HSE06 gives GaGeO₃ (space group P3̄1m) a ν of the strongest IR band at the HSE06 level of 647 cm-1, a HSE06 IIR of the most intense line of 1228 km/mol per formula unit, a summed intensity of all IR-active modes per unit volume with the HSE06 hybrid functional of 57.74 km/mol per Å³, a relative contribution of the most intense peak to the total infrared intensity at the HSE06 level of 34 % and a HSE06 maximum zone-center phonon frequency without the non-analytical term correction of 811 cm-1.